Computed values

compound & system & functional & remark & result \\
\hline
amorphous SiO$_2$ with 4.1 OH/nm² & benzoic acid adsorbed, 1.45 nm² supercell & transition-state theory on HSE06-D3(BJ)//r²SCAN+rVV10 & not checked against measurements; one patch of a glass that a learned potential made; the slab has a lower form & activation energy of non-dissociative desorption at 250 °C (Arrhenius) 1.44 eV; lg(k$_{des}$/s⁻¹), molecular desorption, T = 150 °C 2.1; lg(k$_{des}$/s⁻¹), molecular desorption, T = 250 °C 5.4; lg(k$_{des}$/s⁻¹), molecular desorption, T = 350 °C 7.6; lg(k$_{des}$/s⁻¹), molecular desorption, T = 450 °C 9.2 \\
a-InGaZnO$_4$ (cooling rate 270 K/ps) & O atom (bonded to 3 In and 1 Ga; 2.75 Å from the defect) at an O vacancy (charge 0; the missing O was bonded to 2 In and 2 Zn; nearest metals Zn at 1.7 Å, In at 1.9 Å, In at 2.1 Å, Zn at 2.6 Å and Zn at 3.2 Å) & HSE06 on r²SCAN geometries & such values missed their lab check; a learned potential made the glass & ¹⁷O quadrupolar coupling constant C_Q -2.92 MHz \\